Calculated properties

interstitial O at the Σ5 (210)[001] symmetric tilt grain boundary in rock-salt TiN, A = 0.80 nm² per solute / r2SCAN (remark: not checked against measurements) / minimum segregation energy over all sites, referenced to an interstitial site in bulk TiN (negative = attractive) -5.43 eV